First-principles data

ωB97X-D3(BJ) run on gaseous Sc(vinyl)3⁺, doublet, rearranged, cation of: trivinylscandium finished: shortest Sc-C distance = 2.073 Å